Simulation summary

With PET-OMat-S (machine-learned potential), we obtain for Cd2Zn3TeSSe3 [Pm] a transverse speed of sound in a polycrystal of 2.005 km/s and an elastic Debye temperature of 224.1 K. With AM05, we obtain for face-centered cubic ruthenium (1 1 0) (film thickness 12.0 Å) (remark: doubtful: it includes the strain energy of another functional's geometry) a surface energy of 3.28 J/m². Calculations on InBiO2 [R-3m] with SCAN (remark: doubtful) yield a density of states within about 0.4 eV of the Fermi level of 0.184 states/eV per atom. Calculations on a neutral W-on-Mo antisite (site 2 of 8) in WMo9Ge4Si2 [P1] (32-atom cell) with DFT (r2SCAN) yield a mean outward shift of the defect site's first shell of neighbours of 0.000 Å and a largest shift of a host atom of 0.015 Å. With hybrid DFT (HSE06), we obtain for HfRuCoAl [F-43m] a calculated smallest direct gap of 0.565 eV. With DFT (r2SCAN), we obtain for a Cl(S) center in Be₂STe [No. 122] (1/8 substitution) a lattice constant a of 5.285 Å, a lattice constant c of 10.55 Å, a mean distance from the doped site to its 4 nearest neighbours of 2.407 Å and a change in volume per atom of 0.978 %. With r2SCAN+D3(BJ)-ATM, we obtain for the (001) surface of HfTaGe [I4/mmm] (14.6 Å film) a surface energy of 2.10 J/m². With mBEEF, we obtain for a neutral Hf(Ta) center (site 2 of 3) in HfTa₅C₆ [No. 164] (48-atom supercell, elemental reference states) (remark: doubtful: it includes the strain energy of another functional's geometry) a formation energy of -1.26 eV. Calculations on ZrPtSi (101̄0) [No. 189] (film thickness 9.5 Å) with DFT (PBEsol) yield a calculated band gap of 0.00 eV. Calculations on Sc2PN [P4/mmm] with r2SCAN-L yield a volume of 15.2 Å³ per atom. Calculations on an As(Te) center (site 4 of 6) in Sc₂BiSbTe₆ [No. 1] (1/18 substitution) with r2SCAN+D3(BJ) yield a calculated widest gap near the Fermi level of 0.547 eV and a calculated gap between filled and empty levels of 0.073 eV. With HISS, we obtain for Ga₃Al₂Sb₅ (1 0 0) [No. 5] (film thickness 14.5 Å) an ionization potential of 5.32 eV. With r2SCAN+SOC, we obtain for a neutral V(Cu) center in LaCuZnGa₂ [No. 119] (25-atom supercell, elemental reference states) (remark: doubtful: it includes the strain energy of another functional's geometry) a formation energy of 1.00 eV. With hybrid DFT (HSE06), we obtain for the (110) surface of Co6Ni3Cu [Amm2] (7.6 Å film) a calculated band gap of 0.00 eV. Calculations on Co₂CuSn₄ (101̄1) [No. 166] (film thickness 7.0 Å) with vdW-DF-C09 yield a work function of 4.28 eV. With hybrid DFT (HSE06), we obtain for a C(O) center (6-fold site) in barium zirconate (BaZrO₃) [No. 140] (1/24 substitution) (remark: doubtful: it includes the strain energy of another functional's geometry) a substitution energy of 8.88 eV. With DFT (r2SCAN), we obtain for Hf2AlN [R-3m] a density of states within about 0.4 eV of the Fermi level of 0.330 states/eV per atom. Calculations on a (110) film of MoMn2Al (about 8 Å thick, with Sn for the outermost Al) with DFT (PBEsol) yield a density of states within about 0.2 eV of the Fermi level of 0.901 states/eV per atom, a spin polarisation near the Fermi level of -45.03 % and a largest spin moment on one atom of 1.710 μB. Calculations on ZrTi₂Nb₂N₅ (1 1 0) [No. 107] (film thickness 4.4 Å) with DFT (r2SCAN) yield a work function of 2.60 eV. With vdW-DF-C09, we obtain for face-centered cubic rhodium a density of states within about 0.4 eV of the Fermi level of 1.420 states/eV per atom. Calculations on Hf₅C₄N (1 1 0) [No. 12] (film thickness 12.3 Å) with DFT (PBEsol) yield a density of states within about 0.2 eV of the Fermi level of 0.250 states/eV per atom. With PBEsol+DMFT, we obtain for a neutral V(Ni) center (site 1 of 2) in CoPtNi₆ [No. 187] (simulation box of 24 atoms) a largest lasting moment of a d shell in the paramagnet of 1.589 μB and a largest instantaneous moment of a d shell of 1.874 μB. Calculations on a Be(Se) center (site 1 of 2) in gallium selenide (GaSe) [No. 187] (1/16 substitution) with HSE06+D3(BJ) (remark: doubtful: it includes the strain energy of another functional's geometry) yield a substitution energy of 4.86 eV. With PET-OMat-S (machine-learned potential), we obtain for a neutral As(Al) center (next to 1 As and 3 P) in Ga₄Al₃P₃As₄ [No. 8] (28-atom supercell, elemental reference states) a formation energy of 2.47 eV. Calculations on Sc3Se [P1] with hybrid DFT (HSE06) yield a density of states within about 0.4 eV of the Fermi level of 0.832 states/eV per atom. Calculations on Mg substituting for Ag in AgNiTe2 [R-3m] (1 in 7) with DFT (r2SCAN) yield a density of states within about 0.4 eV of the Fermi level of 0.554 states/eV per atom. Calculations on YCu₄P₂ [No. 136] with DFT (PBEsol) yield a formation energy of -0.61 eV per atom. Calculations on In3Ga2P4Sb [Cm] with MACE-MPA-0 (machine-learned potential) yield a lowest optical phonon at the zone centre (negative if imaginary) of 52.51 cm⁻¹. Calculations on the (010) surface of ScGaN2 [C2/m] (7.7 Å film) with HSE12s (remark: doubtful: the cell's symmetry or starting geometry may have kept it from a lower structure) yield a calculated smallest direct gap of 1.416 eV. Calculations on a neutral Nb(W) center (site 1 of 2) in NbWS₄ [No. 160] (simulation box of 36 atoms) with rVV10 yield a density of states within about 0.4 eV of the Fermi level of 0.482 states/eV per atom. With DFT-LDA, we obtain for AgAsO₃ [No. 12] a formation energy of -1.01 eV per atom. With DFT-LDA, we obtain for Cu₂GeSSe₂ [No. 8] a density of states within about 0.4 eV of the Fermi level of 0.260 states/eV per atom.